TiW₂Mn(110) surface [F-43m], 6.5 Å film; r2SCAN (remark: doubtful); net moment: 0.6 μB/atom
Ta₄CuGa [P4/mcc], Ta-site Ti (TiTa), 1 in 16; PBEsol; substitution energy: -0.2 eV
L12 TaRh₃; r2SCAN+D3(BJ); calculated band gap: 0.0 eV
Pd₃Se₄(110) surface [C2/m], 10.9 Å film; HSE06 (remark: doubtful: it includes the strain energy of another functional's geometry); surface energy: 0.3 J/m2
Hf₂PdCu(110) surface [P4/mmm], 6.9 Å film; HISS; work function: 4.0 eV
Cs₈Rb₂KNaAs₄ [Imm2]; PET-OMAD-S (machine-learned potential); bulk modulus: 12 GPa
ZrTiAg [P4/nmm]; SevenNet-l3i5 (machine-learned potential); bulk modulus: 114 GPa
Ta₂MoMn [P4/mmm], Ta-site Zr (ZrTa), 1 in 16; PBEsol; substitution energy: 0.4 eV
Cs₅CuBi₂ [R-3m]; rev-vdW-DF2; hole mass (harmonic mean over directions): 0.869 m_e
Fr₂PdSe₂ [Immm], neutral native Pd interstitial (Pdᵢ), 40-atom cell; HSE06; largest shift of a host atom: 0.822 Å
Pb₄CdTe₅, (100) film, about 8 Å thick ({322} on the underlying cubic axes); WC; electron affinity: 4.1 eV
SrAu2SiTe3Se [P1]; LDA; mean electron mass: 0.47 m_e
HfGeO₄ (hafnium germanate) [P-42₁m], (100) surface, 11.6 Å film; HSE06; mean distance to the nearest neighbour: 1.853 Å; distance between the film's outermost nuclei: 11.26 Å; shortest distance between two atoms: 1.724 Å
HfTi₉Ge₆ [P312], neutral Hf-on-Ti antisite (HfTi) (site 1 of 4), 32-atom cell, from the pure elements; r2SCAN; defect formation energy: -0.1 eV
BaPd2Au [R-3m], (10-10) surface, 4.0 Å film; r2SCAN+SOC; surface energy: 1.0 J/m2
InAl₄As₄Sb(11-20) surface [R3m], 6.2 Å film; r2SCAN; electron affinity: 4.8 eV
U₂Ni₂Sn [P4/mbm]; PBEsol; density of states within about 0.4 eV of the Fermi level: 1.925 states/eV per atom; spin polarisation near the Fermi level: 32.09 %; largest spin moment on one atom: 0.718 μB
Cs₂SrMnBr₆(10-10) surface [P-3m1], 6.7 Å film; r2SCAN; ionization energy: 5.4 eV
CaScTiPt₂(100) surface [I-4m2], 10.9 Å film; PBEsol; surface energy: 1.4 J/m2
Ag₃Al [C2/m]; PBEsol (remark: doubtful: it relaxed to a cell whose proportions differ from the given one's by over 8%); energy of formation: -0.1 eV/atom
Ti₆Al₇ [R-3m], neutral Al vacancy defect (VAl) (6-fold site), 52-atom cell; HSE12s; density of states within about 0.4 eV of the Fermi level: 0.505 states/eV per atom
Y5IrZn4 [P4/mmm], (110) surface, 7.4 Å film; r2SCAN; mean distance to the nearest neighbour: 2.975 Å; distance between the film's outermost nuclei: 5.033 Å; shortest distance between two atoms: 2.777 Å
PtIn2 [Fm-3m]; HSE06 (remark: doubtful: it includes the strain energy of another functional's geometry); energy of formation: -0.6 eV/atom
PtAuBi₆ [C2/m], neutral Pt vacancy defect (VPt), 32-atom cell; r2SCAN; mean outward shift of the defect site's first shell of neighbours: -0.123 Å; largest shift of a host atom: 0.178 Å